DFT results

cubic NaF(100) grown on orthorhombic Te$_2$SO$_7$(010) by r²SCAN+rVV10 with HSE06 band edges → valence-band offset (NaF minus Te$_2$SO$_7$) 0.730 eV, conduction-band offset (NaF minus Te$_2$SO$_7$) 4.74 eV
P42/mnm ZnF2(110) on P4/nmm LaOBr(001), fit 2 by r²SCAN+rVV10 with HSE06 band edges → valence-band offset (ZnF$_2$ minus LaOBr) -2.09 eV, conduction-band offset (ZnF$_2$ minus LaOBr) -0.964 eV
cubic SrF$_2$(110) grown on tetragonal InGaP$_2$(100) [zincblende (110)], fit 3 by r²SCAN+rVV10 with HSE06 band edges → valence-band offset (SrF$_2$ minus InGaP$_2$) -4.65 eV, conduction-band offset (SrF$_2$ minus InGaP$_2$) 2.64 eV
cubic CdTe(100) grown on cubic BaSe(100) by r²SCAN+rVV10 with HSE06 band edges → valence-band offset (CdTe minus BaSe) 0.856 eV, conduction-band offset (CdTe minus BaSe) -0.520 eV
tetragonal MgF$_2$(110) grown on rhombohedral CdCl$_2$(0001) by r²SCAN+rVV10 with HSE06 band edges → valence-band offset (MgF$_2$ minus CdCl$_2$) -2.82 eV, conduction-band offset (MgF$_2$ minus CdCl$_2$) 1.94 eV
cubic BaO(100) grown on tetragonal Na$_2$HgO$_2$(001) by r²SCAN+rVV10 with HSE06 band edges → valence-band offset (BaO minus Na$_2$HgO$_2$) 1.20 eV, conduction-band offset (BaO minus Na$_2$HgO$_2$) 1.64 eV
trigonal MgAl$_2$C$_2$(0001) grown on α-SnWO$_4$(010) by r²SCAN+rVV10 with HSE06 band edges → valence-band offset (MgAl$_2$C$_2$ minus SnWO$_4$) 1.44 eV, conduction-band offset (MgAl$_2$C$_2$ minus SnWO$_4$) 2.19 eV
B1 NaI(100) grown on tetragonal SrAu$_2$O$_4$(112) by r²SCAN+rVV10 with HSE06 band edges → valence-band offset (NaI minus SrAu$_2$O$_4$) -0.0254 eV, conduction-band offset (NaI minus SrAu$_2$O$_4$) 1.31 eV
Pnma SrSnO3(010) on P42/nmc HfO2(001) by r²SCAN+rVV10 with HSE06 band edges → valence-band offset (SrSnO$_3$ minus HfO$_2$) 1.21 eV, conduction-band offset (SrSnO$_3$ minus HfO$_2$) -1.52 eV
cubic BaF$_2$(111) grown on trigonal SnSe$_2$(0001) by r²SCAN+rVV10 with HSE06 band edges → valence-band offset (BaF$_2$ minus SnSe$_2$) -2.56 eV, conduction-band offset (BaF$_2$ minus SnSe$_2$) 5.01 eV
tetragonal MgF$_2$(100) grown on monoclinic MgWO$_4$(010) by r²SCAN+rVV10 with HSE06 band edges → valence-band offset (MgF$_2$ minus MgWO$_4$) -2.40 eV, conduction-band offset (MgF$_2$ minus MgWO$_4$) 2.42 eV
cubic CaO(100) grown on TiO$_2$(112) [I4$_1$/amd] by r²SCAN+rVV10 with HSE06 band edges → valence-band offset (CaO minus TiO$_2$) 2.60 eV, conduction-band offset (CaO minus TiO$_2$) 4.32 eV
Fm-3m NaF(100) on Fd-3m Ag2MoO4(110) by r²SCAN+rVV10 with HSE06 band edges → valence-band offset (NaF minus Ag$_2$MoO$_4$) -2.07 eV, conduction-band offset (NaF minus Ag$_2$MoO$_4$) 3.27 eV
Fm-3m SrF2(110) on F-43m BAs(110) by r²SCAN+rVV10 with HSE06 band edges → valence-band offset (SrF$_2$ minus BAs) -3.48 eV, conduction-band offset (SrF$_2$ minus BAs) 3.84 eV
tetragonal BaTiO$_3$(110) grown on cubic GaAs(110) by r²SCAN+rVV10 with HSE06 band edges → valence-band offset (BaTiO$_3$ minus GaAs) -3.26 eV, conduction-band offset (BaTiO$_3$ minus GaAs) -1.28 eV
P4/mmm K2PtCl4(001) on R-3c Al2O3(01-12) by r²SCAN+rVV10 with HSE06 band edges → valence-band offset (K$_2$PtCl$_4$ minus Al$_2$O$_3$) 1.02 eV, conduction-band offset (K$_2$PtCl$_4$ minus Al$_2$O$_3$) -4.10 eV
cubic RbF(100) grown on rhombohedral Ba$_2$NF(10$\bar{1}$4) by r²SCAN+rVV10 with HSE06 band edges → valence-band offset (RbF minus Ba$_2$NF) -5.49 eV, conduction-band offset (RbF minus Ba$_2$NF) 0.415 eV
cubic CaF$_2$(111) grown on monoclinic Zn$_2$V$_2$O$_7$(110) by r²SCAN+rVV10 with HSE06 band edges → valence-band offset (CaF$_2$ minus Zn$_2$V$_2$O$_7$) -2.39 eV, conduction-band offset (CaF$_2$ minus Zn$_2$V$_2$O$_7$) 3.65 eV
trigonal La$_2$O$_3$(0001) grown on α-GaGeTe(0001) by r²SCAN+rVV10 with HSE06 band edges → valence-band offset (La$_2$O$_3$ minus GaGeTe) -1.22 eV, conduction-band offset (La$_2$O$_3$ minus GaGeTe) 3.25 eV
P21/c HfO2(11-1) on Cmc21 Ag2GeS3(110), fit 2 by r²SCAN+rVV10 with HSE06 band edges → valence-band offset (HfO$_2$ minus Ag$_2$GeS$_3$) -2.14 eV, conduction-band offset (HfO$_2$ minus Ag$_2$GeS$_3$) 1.90 eV
tetragonal ZnF$_2$(101) grown on monoclinic SrGa$_4$O$_7$(100) by r²SCAN+rVV10 with HSE06 band edges → valence-band offset (ZnF$_2$ minus SrGa$_4$O$_7$) -1.43 eV, conduction-band offset (ZnF$_2$ minus SrGa$_4$O$_7$) 0.353 eV
Fm-3m HgF2(111) on Cmcm InVO4(010), fit 2 by r²SCAN+rVV10 with HSE06 band edges → valence-band offset (HgF$_2$ minus InVO$_4$) -0.0681 eV, conduction-band offset (HgF$_2$ minus InVO$_4$) -2.23 eV
cubic NaCl(100) grown on orthorhombic PbZrO$_3$(100) by r²SCAN+rVV10 with HSE06 band edges → valence-band offset (NaCl minus PbZrO$_3$) -1.97 eV, conduction-band offset (NaCl minus PbZrO$_3$) 1.18 eV
Fm-3m KBr(100) on F-43m Li2AgSb(100) by r²SCAN+rVV10 with HSE06 band edges → valence-band offset (KBr minus Li$_2$AgSb) -5.12 eV, conduction-band offset (KBr minus Li$_2$AgSb) -0.273 eV